With ωB97M(2)//PBE0-D3(BJ), we obtain for the gas-phase reaction MgMe2 → MgMe + Me (remark: not checked against measurements) a bond dissociation enthalpy at 298 K of 266.8 kJ/mol.

Calculations on the gas-phase reaction NbCl4(NEtMe) → NbCl4 + NEtMe with ωB97M-V//PBE0-D3(BJ) (remark: not checked against measurements; unsure, as CCSD(T) disagrees) yield a bond dissociation enthalpy at 298 K of 231.0 kJ/mol, a Gibbs energy of reaction at 298 K and 1 bar of 174 kJ/mol, a Gibbs energy of reaction at 500 K and 1 bar of 135 kJ/mol and a Gibbs energy of reaction at 700 K and 1 bar of 97 kJ/mol.

With ωB97M(2)//PBE0-D3(BJ), we obtain for the gas-phase reaction Ge(OEt)4 → Ge(OEt)3 + OEt (remark: not checked against measurements) a bond dissociation enthalpy at 298 K of 390.8 kJ/mol.

Calculations on the gas-phase reaction ZnCl2(NCMe) → ZnCl2 + MeCN (NCMe: acetonitrile) with CCSD(T)//PBE0-D3(BJ) (remark: not checked against measurements) yield a bond dissociation enthalpy at 298 K of 61.9 kJ/mol.

With PBE0-D3(BJ), we obtain for the gas-phase reaction YCp2(OtBu) → YCp2 + OtBu (remark: not checked against measurements) a bond dissociation enthalpy at 298 K of 469.6 kJ/mol and a reaction entropy at 298 K and 1 bar of 174 J/(mol K).

Calculations on the gas-phase reaction SiF3(OiPr) → SiF3 + OiPr with ωB97M-V//PBE0-D3(BJ) (remark: not checked against measurements) yield a bond dissociation enthalpy at 298 K of 533.9 kJ/mol, a Gibbs energy of reaction at 298 K and 1 bar of 481 kJ/mol, a Gibbs energy of reaction at 500 K and 1 bar of 444 kJ/mol and a Gibbs energy of reaction at 700 K and 1 bar of 406 kJ/mol.

With ωB97M-V//PBE0-D3(BJ), we obtain for the gas-phase reaction Ti(OMe)3(OEt) → Ti(OMe)3 + OEt (remark: not checked against measurements; unsure, as CCSD(T) disagrees) a bond dissociation enthalpy at 298 K of 372.3 kJ/mol, a Gibbs energy of reaction at 298 K and 1 bar of 308 kJ/mol, a Gibbs energy of reaction at 500 K and 1 bar of 261 kJ/mol and a Gibbs energy of reaction at 700 K and 1 bar of 214 kJ/mol.

Calculations on the gas-phase reaction Zr(OH)(OMe)3 → Zr(OMe)3 + OH with ωB97M-V//PBE0-D3(BJ) (remark: not checked against measurements) yield a bond dissociation enthalpy at 298 K of 519.5 kJ/mol, a Gibbs energy of reaction at 298 K and 1 bar of 477 kJ/mol, a Gibbs energy of reaction at 500 K and 1 bar of 446 kJ/mol and a Gibbs energy of reaction at 700 K and 1 bar of 414 kJ/mol.

Calculations on the gas-phase reaction BH2Br → BHBr + H with ωB97M(2)//PBE0-D3(BJ) (remark: not checked against measurements) yield a bond dissociation enthalpy at 298 K of 437.8 kJ/mol.

With CCSD(T)//PBE0-D3(BJ), we obtain for the gas-phase reaction GaHMe2 → GaHMe + Me (remark: not checked against measurements) a bond dissociation enthalpy at 298 K of 319.2 kJ/mol.

With CCSD(T)//PBE0-D3(BJ), we obtain for the gas-phase reaction TiCl3(OSiH3) → TiCl2(OSiH3) + Cl a bond dissociation enthalpy at 298 K of 385.0 kJ/mol.

With ωB97M(2)//PBE0-D3(BJ), we obtain for the gas-phase reaction BMe2(hfac) → BMe2 + hfac (hfac: hexafluoroacetylacetonato) (remark: not checked against measurements) a bond dissociation enthalpy at 298 K of 556.8 kJ/mol.

Calculations on the gas-phase reaction InMe2(SiH3) → InMe2 + SiH3 with r2SCAN-D4//PBE0-D3(BJ) (remark: not checked against measurements) yield a bond dissociation enthalpy at 298 K of 240.2 kJ/mol.

Calculations on the gas-phase reaction Al(allyl)Me2 → AlMe2 + allyl with ωB97M-V//PBE0-D3(BJ) (remark: not checked against measurements) yield a bond dissociation enthalpy at 298 K of 298.2 kJ/mol, a Gibbs energy of reaction at 298 K and 1 bar of 247 kJ/mol, a Gibbs energy of reaction at 500 K and 1 bar of 212 kJ/mol and a Gibbs energy of reaction at 700 K and 1 bar of 178 kJ/mol.

With ωB97M-V//PBE0-D3(BJ), we obtain for the gas-phase reaction SeBr2 → SeBr + Br a bond dissociation enthalpy at 298 K of 184.1 kJ/mol, a Gibbs energy of reaction at 298 K and 1 bar of 150 kJ/mol, a Gibbs energy of reaction at 500 K and 1 bar of 126 kJ/mol and a Gibbs energy of reaction at 700 K and 1 bar of 102 kJ/mol.

Calculations on the gas-phase reaction ZrI2 → ZrI + I with ωB97M(2)//PBE0-D3(BJ) (remark: not checked against measurements; a ground state's spin is unsure; spin-orbit coupling is treated only roughly) yield a bond dissociation enthalpy at 298 K of 386.0 kJ/mol.